DFT results

Ti9Mn3CN2 (space group P-3m1) | r2SCAN | volume 14.2 Å³/atom
Ti6Mo7 (space group R-3m), on the lattice of Ti6Cr7 | PBEsol | density of states within about 0.4 eV of the Fermi level 0.819 states/eV per atom
SnGeS2Se2 (space group Cm), (100) biaxial strain, ε = -1% | rev-vdW-DF2 (remark: doubtful: the gap is so narrow that the bands may be inverted) | hole mass (harmonic mean over directions) 0.575 m_e
HfRhIn5 (space group P4/mmm) | LDA | density of states within about 0.2 eV of the Fermi level 0.408 states/eV per atom
full-Heusler MnCo2Ge, (001) biaxial strain, ε = -1.5% | PET-OMat-S (machine-learned potential) | energy relative to the unstrained cell 3.925 meV/atom | mean in-plane stress, positive in tension -3.399 GPa
Ir7Co (space group Fm-3m) | PBEsol+SOC | net magnetic moment 0.15 μB/atom
Ag2CuSbSe4 (space group Pmm2) | r2SCAN (remark: doubtful: it includes the strain energy of another functional's geometry) | energy relative to the I-42m order 75.28 meV/atom
KLaRu2O6 (space group C2/m) | PBEsol+DMFT | largest lasting moment of a d shell in the paramagnet 1.565 μB | largest instantaneous moment of a d shell 1.983 μB
Hg3SnZnTe5 (space group R3m) | MS0 (remark: doubtful) | density of states within about 0.2 eV of the Fermi level 0.312 states/eV per atom
Tl8Al (space group I4/mmm) | PBEsol (remark: without LO-TO splitting) | highest zone-center phonon frequency 114 cm-1
Hf3Pt2FeAl3 (space group P-62m) | LDA | net magnetic moment 0.09 μB/atom
V2WSi6 (space group C222), -2% uniaxial strain along [001] | HSE06 | calculated band gap 0.00 eV
Y4Ir7Pb6 (space group Im-3m), on the lattice of Y4Ir7Ge6 | HSE06 | density of states within about 0.4 eV of the Fermi level 0.261 states/eV per atom
Hg2Zn5S5Se2 (space group R3m), +1.6% biaxial strain in the (0001) plane | r2SCAN | mean electron effective mass 0.13 m_e
MgTiCdGa (space group Pmmm), (010) biaxial strain, ε = -1% | LDA | calculated band gap 0.00 eV
CO2 (space group P4_2/mnm), pressure: 4 GPa | LAK | onset of strong absorption (10 per μm) 8.528 eV | reflectance at 589 nm 5.495 % | refractive index at 589 nm 1.612 | extinction coefficient at 589 nm 0.000 | refractive index at 193 nm 1.838 | extinction coefficient at 193 nm 0.000; vs experiment: CO2 (solid, Pa-3) at ambient pressure: refractive index 1.41 (at 589 nm)